amorphous SiO$_2$ film surface with an areal OH density of 4.1/nm², reaction O-H* + MoCl5 → O-MoCl4* + HCl at a full inhibitor layer of (3-aminopropyl)triethoxysilane (bound by APTES + H* → SiC7H18NO2* + C2H6O; 1.4 per nm²), 1.45 nm² supercell, gas pressure 10 Pa by transition-state theory on optB88-vdW//r²SCAN+rVV10 (remark: not checked against measurements; an unconfirmed saddle; one patch of a glass that a learned potential made; the slab has a lower form; with estimated vibrations) => log10 k$_{fwd}$ (k$_{fwd}$ in s⁻¹, adsorbed reactant) at 400 °C 5.0
aqueous equilibrium [Ce(H2O)9]⁴⁺ + HPO4²⁻ ⇌ [Ce(H2PO4)(OH)(H2O)6]²⁺ + 2 H2O, ligand, in any protonation state: phosphate by ωB97M-V/SMD//B3LYP-D4 with 12 explicit outer waters (remark: this method missed its lab check; the method's mean absolute error on like measurements is 1.8 log units) => log K for binding at 25 °C 9.1, Δ$_r$G° at 25 °C -52.0 kJ/mol
zinc-blende InP (F-43m), As on In's site, with the pure elements as reservoirs by rev-vdW-DF2 with HSE06 band edges (remark: not checked against measurements) => midgap formation energy 1.77 eV, defect charge state q (E$_F$ at midgap) 1 e
the gas-phase dissociation Cu(allyl)⁻ (rearranged) → Cu⁻ + allyl by ωB97M-V//ωB97X-D3(BJ) (remark: not checked against measurements) => dissociation energy (T = 0 K) 1.29 eV
gaseous In(NMe2), name: (dimethylamido)indium by PBE0-D3(BJ)//ωB97X-D3(BJ) (remark: not checked against measurements) => VIE 7.28 eV, IE_ad 6.75 eV, VEA 0.15 eV
unsupported (100) nanosheet comprising 6 cationic layers of orthorhombic Pbcn-Hf$_{0.5}$Zr$_{0.5}$O$_2$, 1 H$_2$O adsorbed on each side of the slab per 30 Å² cell, Hf and Zr on alternating planes, indexed to a 4.9 × 5.7 × 5.2 Å bulk cell by r²SCAN+rVV10 (remark: not checked against measurements) => average Bader charge per cation in cation layer 1 from each surface, both sides averaged 2.64 e, average Bader charge per cation in cation layer 2 from each surface, both sides averaged 2.68 e, average Bader charge per cation in cation layer 3 from each surface, both sides averaged 2.68 e
gaseous tetraethoxohafnium (Hf(OEt)4), Hf atom (bonded to 4 O), molecule in vacuo by RPBE ΔSCF on r²SCAN+rVV10 geometries (remark: its lab check passed, but lacked some of these elements; its calibration, in a metal, may not carry over; less sure for a transition metal in a compound) => Hf 4f7/2 CEBE (vs. vacuum, calibrated to one measured line) 21.07 eV
orthorhombic YNiAl$_4$ (#63), relaxed using the r2SCAN functional, a the shortest axis and b the longest by LAK + Boltzmann transport with a constant relaxation time (remark: the same calculation in r2SCAN missed its lab check on Hall coefficients for a constant mean free path; so anisotropic that a polycrystal's value can lie far from the mean) => ordinary Hall effect (OHE) coefficient in a weak a-axis magnetic field at 295 K (negative for electrons) 2.25 ×10⁻¹⁰ m³/C, ordinary R$_H$ at 295 K (H ∥ b, low-field limit, negative if electron-like) 0.534 ×10⁻¹⁰ m³/C, R$_H$ (ordinary, B → 0, B ∥ c, T = 295 K, negative if electron-like) 1.07 ×10⁻¹⁰ m³/C, ordinary Hall coefficient R$_0$ in the weak-field limit at 295 K, averaged over directions (negative for electron-like carriers) 1.28 ×10⁻¹⁰ m³/C
bare Si$_{0.5}$Ge$_{0.5}$(100) in the p(2×2) buckled-dimer reconstruction, (tert-butyl)phosphine adsorbed, 1.22 nm² surface unit cell by r²SCAN+rVV10 (remark: one random arrangement of the alloy) => adsorption-induced dipole moment per cell, positive if its positive end points away from the surface 0.73 e Å, ZPE correction to the adsorption energy 0.05 eV, entropy change on adsorption (harmonic approximation, 250 °C, 1 bar) -175 J/(mol K)
Mg-Zr co-doped wurtzite AlN with 8.33% Mg and 8.33% Zr on the cation sites, relaxed lattice parameters and positions (zero stress), one Al$_{40}$Mg$_4$Zr$_4$N$_{48}$ SQS, no configurational averaging by r²SCAN+rVV10 => ECN of Al 4.0, average bond distance of Al to its bonded neighbors 1.896 Å, ECN of Mg 4.0, average bond distance of Mg to its bonded neighbors 2.055 Å, ECN of Zr 4.0, average bond distance of Zr to its bonded neighbors 2.056 Å
hydrogenated amorphous silicon carbonitride (SiCN:H) with 39% H (modelled as Si36N22C28H54), reaction Si-H + H2O → Si-OH + H2 of one molecule with one Si-H bond, at one 1.5 Å bond picked for a low transition state, with the attacked Si bonded to 1 H, 1 N and 2 C, and the leaving H to 1 Si, with the molecule beside it, before it reacts by r²SCAN+rVV10 (remark: the glass is a bond-switching model) => QTAIM charge of the attacked Si center 2.84 e, net atomic charge of the leaving H from Bader analysis -0.68 e, QTAIM charge of the molecule's O atom -1.24 e, partial charge (Bader) on the transferred H 0.62 e
orthorhombic PtSi (platinum silicide) (#62), random distribution of interstitial oxygen, 6.0 for every 100 atomic sites of the perfect crystal by DFT-PBEsol (remark: the perfect host distorts too; many defects may have changed form on relaxing) => N(E$_F$) 0.24 states/(eV atom)
wurtzite aluminum nitride (#186), C$_\text{i}$, charge +3, spin 1/2, about C3v symmetry, nucleus: Al with 4 N at 1.87 to 1.92 Å, 3.94 Å from the atom with the most spin, mean of 3 alike by DFT-HSE06 (remark: this charge is never the stable one; a lower, rearranged state exists) => ²⁷Al C$_Q$ 4.00 MHz, asymmetry of the EFG tensor 0.59, N↑ − N↓ in the atom's Voronoi cell 0.002 electrons
Zr-substituted perovskite SrTiO$_3$ (6 Zr on Ti sites per 8 formula units), single quasirandom supercell, lattice fixed at its zero-stress parameters, P21 symmetry, a ≤ b ≤ c in pseudocubic notation, single-domain state at 0 K by r²SCAN+rVV10 with PBEsol's Born charges and ε∞ (remark: this method missed its lab check; the cell is polar, so this may be a frozen ferroelectric's response; omits the quantum motion that keeps real SrTiO3 non-polar) => mean static relative permittivity 45.8, static relative permittivity along the a axis 53.5, zero-frequency dielectric constant for E ∥ b 48.6, zero-frequency relative permittivity for E ∥ c 35.3
gaseous B(CH2SiMe3)Cl2, name: dichloro(trimethylsilylmethyl)borane by ωB97M-V//ωB97X-D3(BJ) (remark: the ion is at best metastable) => B 2p contribution to the orbital occupied by the extra electron at the optimized anion geometry 53 %, Cl 3p contribution to the orbital occupied by the extra electron at the optimized anion geometry 16 %, B 2s contribution to the orbital occupied by the extra electron at the optimized anion geometry 12 %, excess-electron orbital weight outside the occupied free-atom shells (relaxed anion) 9 %, root-mean-square radius of the excess electron's orbital at the optimized anion geometry 2.0 Å
clean TiN (100) facet, MoOF4 adsorbed, 1.16 nm² surface unit cell by optB88-vdW//r²SCAN+rVV10 (remark: not checked against measurements) => energy change on adsorption of the intact molecule (negative if bound) -4.47 eV
NHNH(ads) → 2 NH(ads) on Ir(211) by rev-vdW-DF2 (remark: this method missed its lab check) => transition-state energy relative to the adsorbed reactant 1.04 eV, apparent activation energy relative to the gas-phase reactant -1.99 eV
clean (0001) surface of ruthenium, reaction Ru(PhEt)(Et-chd) → Ru(PhEt)* + Et-chd* (Ru(PhEt)(Et-chd) = (1-ethyl-1,4-cyclohexadiene)(ethylbenzene)ruthenium) at a full inhibitor layer of (dimethylamino)trimethylsilane (bound by SiMe3(NMe2) → SiC5H14N* + ½ H2; 1.9 per nm²), 1.57 nm² surface unit cell by optB88-vdW//r²SCAN+rVV10 (remark: not checked against measurements; a spectator ligand has slipped on or left its metal; the inhibitors move aside, over an unknown barrier) => energy of the adsorbed products relative to the separated reactants -1.09 eV
the gas-phase dissociative ionization e⁻ + GeCl3(OSiMe3) → GeCl2(OSiMe3) + Cl⁺ + 2 e⁻ by B2GP-PLYP-D3(BJ)//ωB97X-D3(BJ) (remark: not checked against measurements) => thermochemical threshold E$_{th}$(0 K) 16.77 eV
cubic Si (silicon) (#227), under equibiaxial tensile strain in the (110) plane, relaxed along the normal by DFT-r2SCAN => length of the most stretched Si–Si bond at 10% biaxial strain 2.569 Å, length of the most stretched Si–Si bond at 12% biaxial strain 2.618 Å, length of the most stretched Si–Si bond at 14% biaxial strain 2.670 Å, length of the most stretched Si–Si bond at 16% biaxial strain 2.726 Å, length of the most stretched Si–Si bond at 18% biaxial strain 2.782 Å, length of the most stretched Si–Si bond at 20% biaxial strain 2.839 Å
monoclinic HfO$_2$(-111) hydroxylated to 2.3 bridged and 2.3 terminal OH groups/nm², N atom (bonded to 2 C and Zr, and to Hf of the surface) of intact adsorbed ZrCp(NMe2)3, at a coverage of 0.76/nm² by PBEsol ΔSCF on r²SCAN+rVV10 geometries (remark: not checked against measurements) => N 1s core-level shift (CLS) referenced to N with 2 C and one Zr as bonded neighbors in an isolated ZrCp(NMe2)3 molecule 0.09 eV
aqueous Si–O bond cleavage by H2O, assisted by HF, in the low-k organosilicate model cluster Si(CH$_3$)(OH)$_2$-OSiH$_3$, microsolvated by 3 extra waters, 1 mol/L etchant, associative route, not the most favorable path found by PBE0-D3(BJ)/SMD//B3LYP-D4 (remark: this method missed its lab check) => Gibbs free energy barrier at 25 °C (largest rise from the reactants or any preceding minimum) 101.7 kJ/mol
clean (110)-oriented RuAl surface, surface Ru atom (bonded to 6 Al and 4 Ru, and to N of the adsorbate; 0.1 Å above the adsorbate-free surface's top heavy atom; one of 2 alike) beside adsorbed atomic N, at a coverage of 1.00/nm² by PBEsol ΔSCF on r²SCAN+rVV10 geometries (remark: its lab check passed, but had no case like this; its calibration, in a metal, may not carry over) => Ru 3d5/2 core-level binding energy (CLBE, Fermi-level reference, aligned to one measured peak) 279.36 eV
single O atom on a pristine freestanding 1H-MoS$_2$ monolayer by transition-state theory on HSE06-D3(BJ) on r²SCAN+rVV10 geometries (remark: not checked against measurements; bonds of the sheet break open; rough, by a factor of ten or more; no tunnelling) => log10 of the rate constant in s⁻¹ for crossing the barrier through the sheet from the landing site at 25 °C -52.5, log10 of the rate constant in s⁻¹ for crossing the barrier through the sheet from the landing site at 400 °C -16.3
reaction NH3* + Br* → NH2* + HBr* on Si-terminated ZrSi2(021) (axes c < a < b) by optB88-vdW//rev-vdW-DF2 (remark: the same calculation in rev-vdW-DF2 missed its lab check) => E$_{act}$ vs. separately adsorbed reactants 1.35 eV
wurtzite Al$_{0.75}$Sc$_{0.25}$N with 16.7% La on the cation sublattice, ε = -2% (biaxial), (0001) film, Al$_{28}$Sc$_{12}$La$_8$N$_{48}$ SQS supercell, collective wurtzite-to-wurtzite inversion via the layered-hexagonal geometry by r²SCAN+rVV10 => mean anion displacement between the two polarization states, relative to the cations 1.231 Å, path-averaged Z* per anion -2.91 e
hydroxylated rutile SnO$_2$(110) with 4.7 terminal OH and 4.7 bridging OH per nm², reaction O-H* + InEt3 → O-InEt2* + C2H6 (first ligand exchange), surface cell area 1.29 nm² by r²SCAN+rVV10 (remark: other bonds change too; sensitive to the slab's thickness) => R(H-C) in the transition-state geometry, new bond 1.49 Å, R(In-O) in the transition-state geometry, new bond 2.21 Å, TS bond length of the O–H bond that is cleaved 1.17 Å, TS bond length of the In–C bond that is cleaved 2.36 Å, minimum possible magnitude of the imaginary frequency at the saddle point 864 cm⁻¹
[B(H$_3$SiO$_4$)(OH)$_2$]⁰(aq), trigonal planar, singlet, ligand bound by 1 O, protonated at O ×3; ligand, in any protonation state: silicate by ωB97M-V/SMD//B3LYP-D4 with 12 explicit outer waters => total IAO charge of the explicit outer hydration shell 0.19 e
one arsenic atom incorporated on the aluminum sublattice of NiAl at 4.2 Å below the Al/Ni-terminated (110) face by RPBE on rescaled rev-vdW-DF2 geometries (remark: the same calculation in rev-vdW-DF2 missed its lab check on pure metals) => E$_{subst}$ for As replacing Al, with μ(As) = E(AsH$_3$, gas) − (3/2)E(H$_2$, gas) and μ(Al) = E(solid Al) per atom 1.34 eV
N_O in amorphous In-Zn oxide (In:Zn = 2:1), site: O, original bonds: O–In 2.09 Å, O–In 2.09 Å, O–In 2.12 Å by DD-PBE0 (remark: a learned potential made the glass; not checked against measurements, and a related check on crystals missed; a single hole may be bound too weakly; one site in one model; includes a lasting rearrangement of the glass) => (0/-) thermodynamic transition level below the conduction band edge 0.34 eV, (0/-) thermodynamic transition level above the valence band edge 2.15 eV
amorphous indium gallium oxide with an atomic In:Ga ratio of 1:5, O atom (neighbours Ga at 1.91 Å (which has 5 O), In at 2.12 Å (6 O), In at 2.13 Å (5 O); 2.78 Å from the defect) at an O vacancy (charge 0; the missing O was bonded to 1 In and 2 Ga; nearest metals In at 1.5 Å, Ga at 1.8 Å, Ga at 2.5 Å, Ga at 3.4 Å and Ga at 3.7 Å) by HSE06 ΔSCF on r²SCAN geometries (remark: not checked against measurements; a learned potential made the glass) => O 1s chemical shift in binding energy, referenced to the average of all O sites in the defect-free film -0.59 eV
amorphous multicomponent oxide with In, Ga and Zn cations in a mole ratio of 5:1:6, O atom (neighbours In at 2.02 Å (which has 5 O), In at 2.19 Å (6 O), In at 2.20 Å (7 O); 2.93 Å from the defect) at an O vacancy (charge +2; the missing O was bonded to 1 In and 3 Zn; nearest metals Zn at 1.8 Å, Zn at 2.4 Å, Zn at 2.5 Å, Zn at 2.9 Å and In at 3.2 Å), 1 eV smearing, energy calibration from the experimental ZnO peak position by r²SCAN with half a core hole (remark: such values missed their lab check; a learned potential made the glass) => oxygen K-edge XAS onset (0.25 Mb cross-section threshold) 530.13 eV, spectral centroid E$_c$ of the oxygen K-edge absorption in the range 528 to 548 eV 538.36 eV, E$_{peak}$ (O K-edge XAS, peak 1 of 3) 532.9 eV, energy of the 2nd of 3 maxima in the oxygen K-edge X-ray absorption spectrum 537.9 eV, O K-edge XANES peak position (peak 3 of 3) 544.8 eV